DFT-r2SCAN run on amorphous In-Ga-Zn-O (In:Ga:Zn = 3:2:1), O atom (bonded to 2 In, 1 Ga and 1 Zn; 3.23 Å from the defect) at an O vacancy (charge +2; the missing O was bonded to 4 In; nearest metals In at 2.4 Å, In at 2.6 Å, In at 2.6 Å, In at 2.7 Å and Ga at 3.8 Å) (remark: not checked against measurements; a learned potential made the glass; without the cell's charged background, about 0.2 eV higher per unit of positive charge; with the core hole its sign may differ) finished: initial-state contribution to the O 1s binding energy shift from the average over O atoms in the defect-free film = -0.13 eV, O 1s BE shift (initial state only, same atom, defective minus pristine) = 0.15 eV
ωB97M-V/SMD//B3LYP-D4 run on CH3COOH + Si(OH)4 → Si(OH)3(OC(O)(CH3)) + H2O in water, solutes in molecular (undissociated) form, 1 M in pure water, implicit solvation only (remark: checked against only a few measurements) finished: Gibbs free energy change for the reaction at 25 °C = 23.3 kJ/mol, Eel(products) − Eel(reactants) = 10.1 kJ/mol
rev-vdW-DF2 run on adsorbed H atom on N-precovered Rh(111), N precoverage 6.0 × 10¹⁴ cm⁻², surface cell area 1.01 nm² (remark: the layer rearranges into a lower form than its reference) finished: net atoms-in-molecules (AIM) charge of the adsorbate = -0.13 e, ΔΦ_ads = 0.00 eV, ω_max of the adsorbate (harmonic) = 1156 cm⁻¹
ωB97M-V//PBE0-D3(BJ) run on gas-phase reaction SiF(CH3)3 → SiF(CH2)(CH3) + CH4 (remark: not checked against measurements) finished: reaction enthalpy at 298 K = 238.6 kJ/mol
optB88-vdW//rev-vdW-DF2 run on reaction Ru(acac)2(CO)2(g) + 2 CH3OH(g) → Ru(s) + 9/2 C2H4(g) + 3 CO2(g) + 2 HCHO(g), acac: acetylacetonate (remark: this method missed its lab check, putting depositions too far uphill) finished: ΔE_rxn (electronic) = 4.48 eV, Gibbs free energy of reaction at 200 °C and 1 bar partial pressure of each gas = -0.72 eV, Gibbs free energy of reaction at 300 °C and 1 bar partial pressure of each gas = -1.67 eV, Gibbs free energy of reaction at 400 °C and 1 bar partial pressure of each gas = -2.62 eV
r2SCAN+rVV10 run on Pt/β-Mo2N(001) (single adatom, clean surface), adsorption only, no surface reaction (remark: this method missed its lab check; the slab's magnetism may be an artefact) finished: energy released on adsorbing a free atom from vacuum (positive if exothermic) = 6.12 eV
PBEsol (partly with r2SCAN force constants) + T-matrix and Boltzmann transport run on gallium mononitride, lead substitutional on gallium, +1 charge state, 1 × 10²⁰ defects per cm³, excluding scattering by free carriers, isotropic average (remark: the same calculation in r2SCAN missed its lab check on dopants that give free carriers; the defect's scattering is probably a little low; from a small supercell, whose images affect the defect strongly) finished: relative decrease in lattice thermal conductivity κL at 300 K = 58 %, increase in thermal resistivity at 300 K = 6.1 m K/kW
PBEsol on r2SCAN+rVV10 geometries run on short-circuited Al(111)/wurtzite Al0.67Sc0.33N(0001)/Al(111) capacitor, 8 cation planes thick, ordered alloy with zigzag chains of the rarer cation, fcc Al strained to fit the film, abrupt single-domain model, with 1/3 H added for each outermost cation at its top interface (remark: not checked against measurements; an electrode reconstructed) finished: ΔΦBn (mean of top and bottom interfaces, up minus down polarization) = -0.21 eV, energy per unit area for upward polarization relative to downward = -0.01 J/m²
r2SCAN+rVV10 run on SiMe3(NMe2) adsorbed on hydroxylated monoclinic HfO2(-111), with 2.3 terminal OH, 2.3 bridging OH and 2.3 H2O per nm², intact molecule, surface coverage 0.76 nm^-2 (remark: not checked against measurements) finished: electronic adsorption energy ΔE_ads, exothermic negative = -0.84 eV
DFT-r2SCAN run on amorphous InGaZnO4 (cooled at 270 K/ps), In atom (bonded to 5 O; 3.86 Å from the defect) at an O vacancy (charge 0; the missing O was bonded to 2 In and 1 Ga; nearest metals Ga at 1.7 Å, In at 2.0 Å, In at 2.5 Å, Zn at 2.9 Å and In at 3.0 Å) (remark: not checked against measurements; a learned potential made the glass; with the core hole its sign may differ) finished: initial-state contribution to the In 1s binding energy shift from the average over In atoms in the defect-free film = 0.06 eV, In 1s BE shift (initial state only, same atom, defective minus pristine) = 0.07 eV
ωB97X-D3(BJ) run on gaseous CClBrI2⁻, doublet, anion of: bromochlorodiiodomethane finished: largest angle subtended at C by Br and I = 110 °, min ∠Cl-C-I = 109 °, largest angle subtended at C by Cl and I = 111 °, θ(I–C–I) = 109 °
DFT-PBEsol run on elemental tantalum [Im-3m], [100] tensile test under a steady hydrostatic tensile preload of 2 GPa, otherwise free to deform, stress and strain zeroed after preloading (remark: not checked against measurements) finished: ideal tensile strength (first maximum of the true stress) = 14.6 GPa, engineering strain corresponding to the ideal tensile strength = 16.7 %
harmonic transition-state theory on optB88-vdW//rev-vdW-DF2 run on SiHCH2CHCH2(a) → SiCH2CHCH2(a) + H(a) on CoSi(100)-Co/Si (remark: the same calculation in rev-vdW-DF2 missed its lab check on barriers) finished: log10 k_fwd (s⁻¹) at 200 °C = 10.3, log10 k_fwd (s⁻¹) at 300 °C = 10.9, log10 k_fwd (s⁻¹) at 400 °C = 11.3, log10 of the reverse rate constant in s⁻¹ at 300 °C, per site at unit coverages = 12.8
r2SCAN+rVV10 run on dried amorphous SiO2, with strained, exposed Si and 1.4 free OH per nm², surface O atom (bonded to Si, and to Zr of the adsorbate; 0.6 Å below the adsorbate-free surface's top heavy atom) beside reacted Zr(NEtMe)4 (split into C9H24N3Zr (on O and Si) and C3H8N (on Si)), coverage 0.69 per nm² (remark: one small patch, and a learned potential made the glass; the surface is metastable, as it has a lower form; other products may be lower) finished: O-Si bond distance = 1.59 angstrom, r(O_surf–Zr_ads) = 2.08 angstrom
r2SCAN+rVV10 with PBEsol's Born charges and ε∞ run on rutile cell of 8 TiO2 formula units with 1 Ti replaced with Mg and 1 O atom removed, lowest-energy config. found, (110) film, 0% biaxial strain, SG Cm, ideal rutile axes a ≤ b, single-domain, 0 K, const. strain (remark: this method missed its lab check; for one orientation of the dopants; the cell is polar, so this may be a frozen ferroelectric's response; undoped rutile TiO2 comes out much too soft) finished: large-signal εr (E ⊥ film plane, ±1 MV/cm) = 74.2, P_ind normal to the film (E = 1 MV/cm, stiffer sense) = 5.32 μC/cm2, electrostatic energy density stored at 1 MV/cm in the dielectrically stiffer direction along the film normal = 2.54 J/cm³
DFT-r2SCAN run on a-GaZnO (Ga:Zn = 2:1), O atom (bonded to 2 Ga and 1 Zn; 3.04 Å from the defect) at an O vacancy holding one H (charge -1; as H on metal; the missing O was bonded to 3 Ga; nearest metals Ga at 1.8 Å, Ga at 2.4 Å, Ga at 2.5 Å, Ga at 2.6 Å and Zn at 3.0 Å) (remark: not checked against measurements; a learned potential made the glass; metals trap two of the electrons, and in HSE06 such forms are almost never as stable as charge +1; without the cell's charged background, about 0.2 eV higher per unit of positive charge; with the core hole its sign may differ) finished: initial-state contribution to the O 1s binding energy shift from the average over O atoms in the defect-free film = -0.72 eV, O 1s BE shift (initial state only, same atom, defective minus pristine) = -0.32 eV